DFT results

crystal; space group; case; theory; calculated band gap [eV]
Sr4Ti2MoRuO12; #139; -; MS2; 0.64
PbF3; #225; -; HSE06; 3.40
TaNb2Mo5(100); #139; 9.0 Å thick; HSE06; 0.00
TiV2Mo; Fm-3m; (110) surface, 4.3 Å film; HSE06; 0.00